Relaxed structures from a DFT study of these cases:
- a 2-atom Sb cluster on hydroxylated monoclinic HfO2(-111), with 2.3 terminal OH and 2.3 bridging OH per nm²
- a single Sb adatom on hydroxylated monoclinic HfO2(-111), with 2.3 terminal OH and 2.3 bridging OH per nm²
- a 3-atom Sb cluster on hydroxylated monoclinic HfO2(-111), with 2.3 terminal OH and 2.3 bridging OH per nm²
- a 4-atom Sb cluster on hydroxylated monoclinic HfO2(-111), with 2.3 terminal OH and 2.3 bridging OH per nm²
- a 5-atom Sb cluster on hydroxylated monoclinic HfO2(-111), with 2.3 terminal OH and 2.3 bridging OH per nm²
- a 6-atom Sb cluster on hydroxylated monoclinic HfO2(-111), with 2.3 terminal OH and 2.3 bridging OH per nm²

They can include metastable forms and reference structures, such as a clean host or a free molecule. Learned potentials proposed many of the starting structures, and made any amorphous part.

A slab (H12Hf36O78Sb6), relaxed in r2SCAN+rVV10 with the first 45 atoms held:
132
Lattice="11.8704 0 0 -4.9449 11.0328 0 0 0 29.8" pbc="T T F"
H 5.752 0.768 2.002
H 0.146 4.445 2.002
H 6.412 8.123 2.002
O 6.536 0.736 2.554
O 0.931 4.414 2.554
O 7.197 8.091 2.554
H 7.313 2.318 2.788
H 1.708 5.995 2.788
H -3.897 9.673 2.788
O 7.826 3.063 3.194
O 2.221 6.74 3.194
O -3.384 10.418 3.194
O 10.59 0.437 3.717
O 4.985 4.115 3.717
O -0.62 7.792 3.717
O 4.18 0.523 3.891
O -1.425 4.201 3.891
O 4.84 7.878 3.891
O 1.743 1.993 4.308
Hf 9.5 2.306 4.263
O 8.008 5.67 4.308
Hf 3.895 5.984 4.263
O 2.403 9.348 4.308
Hf -1.71 9.662 4.263
Hf 6.26 0.164 4.484
O 8.253 0.694 4.527
Hf 3.756 2.563 4.467
Hf 0.655 3.842 4.484
O 2.648 4.372 4.527
Hf -1.849 6.241 4.467
Hf 6.92 7.519 4.484
O -2.957 8.05 4.527
Hf 4.416 9.918 4.467
Hf 0.508 0.409 4.787
Hf 6.773 4.087 4.787
Hf 1.168 7.764 4.787
O 5.818 2.115 5.187
O 0.212 5.793 5.187
O 6.478 9.47 5.187
O -0.556 2.245 5.378
O 5.71 5.923 5.378
O 0.105 9.6 5.378
O 8.502 3.201 5.728
O 2.897 6.879 5.728
O -2.708 10.556 5.728
O 3.705 2.769 6.432
O -1.907 6.439 6.436
O 4.358 10.125 6.432
O 6.615 0.151 6.786
O 1.005 3.838 6.798
O 7.273 7.499 6.789
O 0.202 0.302 6.944
O 6.468 3.976 6.94
O 0.865 7.649 6.941
Hf 5.497 1.977 7.295
Hf -0.123 5.659 7.299
Hf 6.154 9.338 7.294
Hf 5.993 5.953 7.547
Hf 0.391 9.633 7.545
O 4.227 0.412 7.607
Hf -0.273 2.285 7.586
O -1.383 4.09 7.624
O 4.884 7.768 7.606
O 9.627 1.683 7.69
O 4.01 5.36 7.673
Hf 2.912 7.181 7.742
O -1.582 9.031 7.674
Hf -2.697 10.846 7.744
Hf 8.517 3.494 7.761
Hf 8.361 0.118 7.984
Hf 2.759 3.786 7.976
Hf -2.849 7.471 7.987
O 1.782 1.797 8.329
O 2.43 9.151 8.344
O 8.024 5.47 8.36
O 7.24 1.956 8.507
O 1.625 5.633 8.533
O -3.973 9.309 8.494
O 4.55 3.002 8.846
O 5.2 10.351 8.84
O -1.058 6.668 8.859
O -0.261 2.546 9.619
O 5.953 6.194 9.583
O 0.382 9.9 9.572
O 3.211 7.205 9.904
O -2.395 10.875 9.907
O 8.809 3.53 9.961
O 2.432 3.661 10.078
O -3.194 7.352 10.069
O 3.07 11.005 10.076
Hf 1.476 1.661 10.471
Hf 7.718 5.358 10.504
Hf 2.133 9.05 10.499
O 5.597 1.392 10.737
Hf 1.989 5.623 10.719
O 6.249 8.728 10.736
Hf 7.6 1.925 10.809
Hf 4.493 3.202 10.811
Hf -1.125 6.923 10.831
Hf -3.628 9.279 10.8
Hf 5.149 10.565 10.803
O 0.001 5.085 10.86
O 0.911 7.46 10.942
O 0.243 0.067 10.965
O 6.492 3.772 11.008
Hf 5.001 7.152 11.049
Hf -0.597 10.83 11.036
Hf -1.278 3.492 11.167
O 9.662 1.524 11.364
O 3.981 5.246 11.446
O -1.553 8.937 11.406
O -2.376 5.401 11.53
O 3.268 1.658 11.574
O 3.917 9.011 11.576
O 0.501 2.61 12.047
O 6.662 6.383 12.106
O 1.078 10.062 12.098
H 7.184 7.125 12.511
H 1.596 10.807 12.505
O 7.303 1.338 12.732
O 7.961 8.682 12.727
H 0.922 2.99 12.825
O 1.685 5.365 12.851
H 8.082 1.339 13.296
H -3.12 8.638 13.274
H 2.477 5.253 13.395
Sb -0.021 6.001 13.994
Sb -1.741 3.894 14.223
Sb -0.035 2.059 15.513
Sb 2.624 3.118 15.637
Sb 1.7 5.773 16.25
Sb 0.837 3.542 17.777

A slab (H12Hf36O78Sb6), relaxed in PBEsol with the first 45 atoms held:
132
Lattice="11.8704 0 0 -4.9449 11.0328 0 0 0 29.8" pbc="T T F"
H 5.752 0.768 2.002
H 0.146 4.445 2.002
H 6.412 8.123 2.002
O 6.536 0.736 2.554
O 0.931 4.414 2.554
O 7.197 8.091 2.554
H 7.313 2.318 2.788
H 1.708 5.995 2.788
H -3.897 9.673 2.788
O 7.826 3.063 3.194
O 2.221 6.74 3.194
O -3.384 10.418 3.194
O 10.59 0.437 3.717
O 4.985 4.115 3.717
O -0.62 7.792 3.717
O 4.18 0.523 3.891
O -1.425 4.201 3.891
O 4.84 7.878 3.891
O 1.743 1.993 4.308
Hf 9.5 2.306 4.263
O 8.008 5.67 4.308
Hf 3.895 5.984 4.263
O 2.403 9.348 4.308
Hf -1.71 9.662 4.263
Hf 6.26 0.164 4.484
O 8.253 0.694 4.527
Hf 3.756 2.563 4.467
Hf 0.655 3.842 4.484
O 2.648 4.372 4.527
Hf -1.849 6.241 4.467
Hf 6.92 7.519 4.484
O -2.957 8.05 4.527
Hf 4.416 9.918 4.467
Hf 0.508 0.409 4.787
Hf 6.773 4.087 4.787
Hf 1.168 7.764 4.787
O 5.818 2.115 5.187
O 0.212 5.793 5.187
O 6.478 9.47 5.187
O -0.556 2.245 5.378
O 5.71 5.923 5.378
O 0.105 9.6 5.378
O 8.502 3.201 5.728
O 2.897 6.879 5.728
O -2.708 10.556 5.728
O 3.71 2.758 6.428
O -1.909 6.442 6.426
O 4.361 10.142 6.442
O 6.625 0.156 6.814
O 1.006 3.836 6.79
O 7.268 7.522 6.795
O 0.203 0.299 6.949
O 6.471 3.965 6.938
O 0.866 7.66 6.939
Hf 5.508 1.963 7.28
Hf -0.119 5.649 7.271
Hf 6.134 9.349 7.308
Hf 5.993 5.96 7.534
O 4.221 0.413 7.59
Hf -0.274 2.287 7.592
O -1.392 4.089 7.584
O 4.873 7.766 7.572
Hf 0.386 9.648 7.591
O 9.625 1.677 7.719
O 4.015 5.358 7.68
Hf 2.903 7.187 7.738
O -1.592 9.04 7.688
Hf -2.697 10.86 7.747
Hf 8.516 3.493 7.754
Hf 8.382 0.098 8.032
Hf 2.761 3.788 7.957
Hf -2.854 7.479 7.967
O 1.77 1.801 8.33
O 8.015 5.47 8.328
O 2.412 9.153 8.358
O 1.619 5.639 8.512
O -3.978 9.322 8.534
O 7.237 1.947 8.558
O 4.565 2.973 8.824
O -1.058 6.661 8.813
O 5.181 10.289 8.896
O -0.267 2.597 9.608
O 5.967 6.252 9.562
O 0.355 9.923 9.626
O 8.819 3.56 9.932
O 3.208 7.19 9.879
O -2.37 10.886 9.925
O 2.443 3.696 10.026
O -3.211 7.349 10.028
O 3.056 10.997 10.132
Hf 1.444 1.688 10.478
Hf 7.727 5.374 10.473
Hf 2.102 9.034 10.497
Hf 7.632 1.95 10.749
Hf 1.998 5.623 10.677
Hf -3.617 9.306 10.719
Hf 4.508 3.242 10.764
O 0.017 5.068 10.836
Hf -1.102 6.886 10.759
O 0.243 0.077 10.892
O 5.619 1.416 10.945
O 6.289 8.744 10.891
Hf 5.131 10.56 10.935
O 6.516 3.777 10.964
O 0.919 7.421 10.993
Hf 5.001 7.152 11.055
Hf -1.293 3.515 11.18
Hf -0.655 10.87 11.178
O 9.628 1.562 11.307
O -1.562 8.85 11.347
O 4.004 5.266 11.439
O 3.269 1.767 11.463
O -2.359 5.424 11.491
O 3.887 8.952 11.549
O 0.516 2.658 12.09
O 6.656 6.323 12.085
O 1.085 9.994 12.118
H 7.255 7.022 12.489
H 1.248 3.929 12.567
H 1.655 10.632 12.604
O 1.75 4.828 12.725
H -2.651 8.287 12.689
O -3.642 8.363 12.729
O 7.413 1.452 12.847
H 6.482 1.621 13.09
H 2.63 4.638 13.102
Sb 2.906 0.258 14.095
Sb 0.345 1.834 14.084
Sb 5.548 10.704 14.14
Sb 10.106 3.921 14.256
Sb -3.764 9.302 14.703
Sb 8.483 1.872 14.764

A slab (H12Hf36O78Sb6), relaxed in rev-vdW-DF2 with the first 45 atoms held:
132
Lattice="11.8704 0 0 -4.9449 11.0328 0 0 0 29.8" pbc="T T F"
H 5.752 0.768 2.002
H 0.146 4.445 2.002
H 6.412 8.123 2.002
O 6.536 0.736 2.554
O 0.931 4.414 2.554
O 7.197 8.091 2.554
H 7.313 2.318 2.788
H 1.708 5.995 2.788
H -3.897 9.673 2.788
O 7.826 3.063 3.194
O 2.221 6.74 3.194
O -3.384 10.418 3.194
O 10.59 0.437 3.717
O 4.985 4.115 3.717
O -0.62 7.792 3.717
O 4.18 0.523 3.891
O -1.425 4.201 3.891
O 4.84 7.878 3.891
O 1.743 1.993 4.308
Hf 9.5 2.306 4.263
O 8.008 5.67 4.308
Hf 3.895 5.984 4.263
O 2.403 9.348 4.308
Hf -1.71 9.662 4.263
Hf 6.26 0.164 4.484
O 8.253 0.694 4.527
Hf 3.756 2.563 4.467
Hf 0.655 3.842 4.484
O 2.648 4.372 4.527
Hf -1.849 6.241 4.467
Hf 6.92 7.519 4.484
O -2.957 8.05 4.527
Hf 4.416 9.918 4.467
Hf 0.508 0.409 4.787
Hf 6.773 4.087 4.787
Hf 1.168 7.764 4.787
O 5.818 2.115 5.187
O 0.212 5.793 5.187
O 6.478 9.47 5.187
O -0.556 2.245 5.378
O 5.71 5.923 5.378
O 0.105 9.6 5.378
O 8.502 3.201 5.728
O 2.897 6.879 5.728
O -2.708 10.556 5.728
O 3.704 2.759 6.443
O -1.915 6.435 6.44
O 4.357 10.139 6.459
O 6.629 0.153 6.832
O 1.008 3.823 6.804
O 7.273 7.524 6.808
O 0.201 0.296 6.968
O 6.469 3.962 6.957
O 0.863 7.659 6.957
Hf 5.504 1.97 7.305
Hf -0.11 5.649 7.295
Hf 6.133 9.35 7.331
O 4.222 0.412 7.623
Hf -0.276 2.281 7.62
O -1.389 4.086 7.628
Hf 5.994 5.96 7.559
O 4.872 7.767 7.609
Hf 0.39 9.643 7.618
O 9.62 1.668 7.725
O 4.022 5.352 7.693
O -1.592 9.033 7.699
Hf 8.514 3.486 7.77
Hf 2.896 7.172 7.766
Hf -2.696 10.85 7.759
Hf 2.757 3.792 7.993
Hf -2.855 7.466 7.994
Hf 8.378 0.088 8.063
O 1.779 1.793 8.36
O 8.021 5.463 8.359
O 2.42 9.145 8.395
O 1.617 5.629 8.531
O 7.234 1.942 8.596
O -3.982 9.319 8.574
O -1.053 6.666 8.848
O 4.568 2.973 8.872
O 5.198 10.299 8.943
O 5.974 6.252 9.599
O -0.28 2.544 9.659
O 0.361 9.912 9.668
O 3.205 7.178 9.935
O 8.825 3.549 9.971
O -2.366 10.879 9.96
O 2.432 3.679 10.077
O -3.211 7.338 10.076
O 3.065 10.989 10.184
Hf 1.469 1.672 10.495
Hf 7.721 5.367 10.521
Hf 2.109 9.015 10.55
Hf 7.627 1.935 10.815
Hf 4.502 3.233 10.829
O -0.009 5.038 10.829
Hf 1.99 5.591 10.823
Hf -1.101 6.877 10.806
Hf -3.611 9.291 10.777
O 6.29 8.738 10.942
O 0.265 0.082 11.017
O 5.622 1.394 10.985
O 6.518 3.765 11.021
O 0.907 7.414 11.049
Hf 5.143 10.555 10.989
Hf 4.993 7.136 11.109
Hf -1.315 3.515 11.225
Hf -0.648 10.851 11.234
O 9.635 1.558 11.406
O -1.563 8.851 11.402
O 3.262 1.738 11.543
O 4.05 5.245 11.476
O -2.373 5.417 11.57
O 3.889 8.951 11.634
O 0.569 2.693 12.167
O 6.653 6.304 12.158
O 1.084 9.966 12.195
H 1.082 3.559 12.477
H 7.235 6.994 12.582
H 1.645 10.561 12.732
O 1.722 4.891 12.764
H -2.68 8.226 12.822
O -3.653 8.384 12.82
O 7.406 1.511 12.931
H 6.474 1.663 13.177
H 2.536 4.83 13.292
Sb 2.966 0.24 14.278
Sb -1.692 3.967 14.345
Sb 5.536 10.71 14.285
Sb 0.379 1.795 14.366
Sb 8.47 1.965 14.884
Sb -3.735 9.271 14.852

A slab (H12Hf36O78Sb6), relaxed in PBEsol with the first 45 atoms held:
132
Lattice="11.8704 0 0 -4.9449 11.0328 0 0 0 29.8" pbc="T T F"
H 5.752 0.768 2.002
H 0.146 4.445 2.002
H 6.412 8.123 2.002
O 6.536 0.736 2.554
O 0.931 4.414 2.554
O 7.197 8.091 2.554
H 7.313 2.318 2.788
H 1.708 5.995 2.788
H -3.897 9.673 2.788
O 7.826 3.063 3.194
O 2.221 6.74 3.194
O -3.384 10.418 3.194
O 10.59 0.437 3.717
O 4.985 4.115 3.717
O -0.62 7.792 3.717
O 4.18 0.523 3.891
O -1.425 4.201 3.891
O 4.84 7.878 3.891
O 1.743 1.993 4.308
Hf 9.5 2.306 4.263
O 8.008 5.67 4.308
Hf 3.895 5.984 4.263
O 2.403 9.348 4.308
Hf -1.71 9.662 4.263
Hf 6.26 0.164 4.484
O 8.253 0.694 4.527
Hf 3.756 2.563 4.467
Hf 0.655 3.842 4.484
O 2.648 4.372 4.527
Hf -1.849 6.241 4.467
Hf 6.92 7.519 4.484
O -2.957 8.05 4.527
Hf 4.416 9.918 4.467
Hf 0.508 0.409 4.787
Hf 6.773 4.087 4.787
Hf 1.168 7.764 4.787
O 5.818 2.115 5.187
O 0.212 5.793 5.187
O 6.478 9.47 5.187
O -0.556 2.245 5.378
O 5.71 5.923 5.378
O 0.105 9.6 5.378
O 8.502 3.201 5.728
O 2.897 6.879 5.728
O -2.708 10.556 5.728
O 3.702 2.772 6.432
O -1.903 6.452 6.433
O 4.36 10.125 6.435
O 6.616 0.151 6.79
O 1.009 3.83 6.786
O 7.271 7.509 6.794
O 0.209 0.299 6.937
O 6.474 3.98 6.939
O 0.869 7.655 6.936
Hf 5.493 1.974 7.287
Hf -0.114 5.653 7.288
Hf 6.144 9.333 7.296
Hf -0.264 2.281 7.543
Hf 0.395 9.637 7.54
O 4.221 0.414 7.6
O -1.383 4.092 7.602
Hf 6 5.962 7.564
O 4.881 7.767 7.611
O 9.629 1.686 7.684
O 4.023 5.363 7.689
O -1.585 9.041 7.682
Hf -2.701 10.853 7.75
Hf 8.508 3.498 7.751
Hf 2.906 7.173 7.756
Hf 8.37 0.123 7.994
Hf 2.759 3.8 7.984
Hf -2.848 7.478 7.985
O 1.765 1.796 8.351
O 8.033 5.477 8.353
O 2.418 9.149 8.359
O 7.237 1.954 8.505
O 1.632 5.631 8.506
O -3.975 9.307 8.512
O 4.549 2.998 8.836
O -1.056 6.679 8.84
O 5.211 10.35 8.852
O -0.276 2.558 9.569
O 5.987 6.224 9.599
O 0.366 9.905 9.571
O 8.804 3.53 9.918
O 3.204 7.207 9.938
O -2.405 10.883 9.918
O 2.425 3.659 10.072
O -3.174 7.343 10.08
O 3.086 11.026 10.076
Hf 1.468 1.693 10.506
Hf 7.732 5.358 10.505
Hf 2.106 9.042 10.502
O -0.002 5.083 10.746
O 5.597 1.397 10.752
Hf 7.593 1.935 10.792
Hf 4.491 3.208 10.797
Hf 1.996 5.608 10.79
Hf -1.113 6.887 10.8
O 6.252 8.756 10.788
Hf -3.62 9.294 10.771
Hf 5.144 10.588 10.837
O 0.248 0.105 10.981
Hf -1.251 3.478 11.037
O 6.509 3.769 11.013
O 0.898 7.451 11.008
Hf -0.598 10.829 11.043
Hf 5 7.154 11.099
O 9.659 1.59 11.406
O 4.059 5.22 11.387
O -1.564 8.929 11.418
O 3.884 9.046 11.549
O 3.263 1.668 11.565
O -2.332 5.347 11.56
O 0.427 2.731 12.088
O 6.748 6.385 12.093
O 1.077 10.086 12.09
H 0.961 3.52 12.466
H 7.257 7.163 12.485
H 1.614 10.883 12.457
O 7.314 1.244 12.704
O 1.7 4.941 12.705
O -3.882 8.706 12.746
H 8.13 1.131 13.223
H 2.517 4.888 13.23
H -3.025 8.646 13.204
Sb 5.642 9.866 13.951
Sb 4.326 7.378 14.233
Sb 3.16 9.701 15.392
Sb 7.229 9.459 16.302
Sb 6.03 6.891 16.511
Sb 4.781 9.149 17.733

A slab (H12Hf36O78Sb6), relaxed in rev-vdW-DF2 with the first 45 atoms held:
132
Lattice="11.8704 0 0 -4.9449 11.0328 0 0 0 29.8" pbc="T T F"
H 5.752 0.768 2.002
H 0.146 4.445 2.002
H 6.412 8.123 2.002
O 6.536 0.736 2.554
O 0.931 4.414 2.554
O 7.197 8.091 2.554
H 7.313 2.318 2.788
H 1.708 5.995 2.788
H -3.897 9.673 2.788
O 7.826 3.063 3.194
O 2.221 6.74 3.194
O -3.384 10.418 3.194
O 10.59 0.437 3.717
O 4.985 4.115 3.717
O -0.62 7.792 3.717
O 4.18 0.523 3.891
O -1.425 4.201 3.891
O 4.84 7.878 3.891
O 1.743 1.993 4.308
Hf 9.5 2.306 4.263
O 8.008 5.67 4.308
Hf 3.895 5.984 4.263
O 2.403 9.348 4.308
Hf -1.71 9.662 4.263
Hf 6.26 0.164 4.484
O 8.253 0.694 4.527
Hf 3.756 2.563 4.467
Hf 0.655 3.842 4.484
O 2.648 4.372 4.527
Hf -1.849 6.241 4.467
Hf 6.92 7.519 4.484
O -2.957 8.05 4.527
Hf 4.416 9.918 4.467
Hf 0.508 0.409 4.787
Hf 6.773 4.087 4.787
Hf 1.168 7.764 4.787
O 5.818 2.115 5.187
O 0.212 5.793 5.187
O 6.478 9.47 5.187
O -0.556 2.245 5.378
O 5.71 5.923 5.378
O 0.105 9.6 5.378
O 8.502 3.201 5.728
O 2.897 6.879 5.728
O -2.708 10.556 5.728
O 3.696 2.769 6.447
O -1.91 6.446 6.449
O 4.354 10.12 6.45
O 6.619 0.147 6.806
O 1.012 3.826 6.802
O 7.275 7.505 6.809
O 0.205 0.294 6.956
O 6.471 3.976 6.958
O 0.865 7.65 6.955
Hf 5.493 1.976 7.31
Hf -0.114 5.654 7.31
Hf 6.145 9.334 7.318
O 4.22 0.411 7.632
Hf -0.266 2.276 7.571
O -1.383 4.09 7.636
Hf 5.998 5.957 7.592
O 4.88 7.764 7.643
Hf 0.393 9.632 7.567
O 9.627 1.675 7.696
O 4.021 5.353 7.7
O -1.588 9.031 7.692
Hf 8.505 3.489 7.769
Hf 2.903 7.164 7.774
Hf -2.704 10.844 7.768
Hf 8.366 0.111 8.026
Hf 2.755 3.789 8.017
Hf -2.852 7.466 8.018
O 1.768 1.789 8.385
O 8.035 5.47 8.386
O 2.422 9.142 8.39
O 7.232 1.948 8.54
O 1.628 5.624 8.542
O -3.981 9.3 8.55
O 4.552 2.995 8.881
O -1.051 6.676 8.884
O 5.213 10.344 8.896
O -0.285 2.533 9.615
O 5.98 6.207 9.643
O 0.36 9.884 9.614
O 8.807 3.519 9.957
O 3.207 7.192 9.977
O -2.4 10.872 9.956
O 2.419 3.645 10.127
O -3.18 7.33 10.134
O 3.079 11.015 10.13
Hf 2.11 9.026 10.547
Hf 1.471 1.676 10.554
Hf 7.734 5.346 10.553
O 5.595 1.375 10.792
O -0.004 5.058 10.786
O 6.253 8.736 10.846
Hf -3.62 9.28 10.844
Hf 7.589 1.923 10.863
Hf 4.49 3.195 10.857
Hf 1.992 5.593 10.863
Hf -1.112 6.873 10.859
Hf 5.144 10.575 10.894
O 0.247 0.092 11.039
Hf -1.26 3.461 11.096
O 6.506 3.76 11.067
O 0.898 7.44 11.071
Hf -0.604 10.812 11.103
Hf 4.993 7.138 11.16
O 9.656 1.573 11.473
O 4.058 5.206 11.457
O -1.558 8.912 11.479
O 3.257 1.649 11.646
O -2.337 5.329 11.64
O 3.878 9.029 11.617
O 0.417 2.696 12.168
O 6.739 6.353 12.17
O 1.075 10.057 12.169
H 0.939 3.457 12.572
H 7.251 7.099 12.59
H 1.597 10.829 12.558
O 7.298 1.31 12.801
O 1.688 4.991 12.801
O -3.869 8.75 12.84
H -3.023 8.693 13.317
H 8.093 1.24 13.356
H 2.481 4.963 13.36
Sb 5.61 9.941 14.07
Sb 4.328 7.403 14.347
Sb 3.123 9.722 15.538
Sb 7.243 9.522 16.419
Sb 6.066 6.914 16.633
Sb 4.789 9.177 17.891
